First-principles data

Cu in Fm-3m, Mg-O pair (Mg on Cu's site and interstitial O), 108-site supercell by r²SCAN (remark: not checked against measurements; only an order of magnitude, with no vibrational entropy) → equilibrium log₁₀[c_pair/(c_1 c_2)] in dilute solution at 100 °C (c_1 and c_2 for unpaired atoms, all concentrations per host atom) 11.5, equilibrium log₁₀[c_pair/(c_1 c_2)] in dilute solution at 400 °C (c_1 and c_2 for unpaired atoms, all concentrations per host atom) 6.7